First-principles data

## amorphous Al2O3 with 7.2×10¹⁴ OH/cm², reaction [C4H10O3P]* + Mo(PhEt)2 → [C4H10O3P]Mo(PhEt)* + PhEt (Mo(PhEt)2 = bis(ethylbenzene)molybdenum) at a full inhibitor layer of butylphosphonic acid (bound by BuPO3H2 + OH* → PC4H10O3* + H2O; 5.4 per nm²), less one molecule per cell,, 10 Pa gas pressure, 1.11 nm² cell
transition-state theory on rev-vdW-DF2//r²SCAN+rVV10 results
remark: not checked against measurements; crowded by its periodic images; from a constrained structure, not a true saddle; one patch of a glass that a learned potential made; the products lie above the transition state; the reference layer relaxed to a lower form; the slab has a lower form; with estimated vibrations
Ea(from adsorbed state, 250 °C) in the Arrhenius rate law: 2.64 eV
decadic logarithm of the rate coefficient in s⁻¹ for reaction out of the adsorbed state at 250 °C: -13.2

## β-silicon nitride, Si self-interstitial, spin-polarized, total moment 1 μB at charge state +1 and 0 μB at charge state 0
HISS results
remark: the spin is unsure
mass-weighted structural difference ΔQ = (Σ mi ΔR_i²)^½ between charge states +1 and 0: 3.42 amu^½ Å
maximum displacement of any atom between the q = +1 and q = 0 geometries: 0.47 Å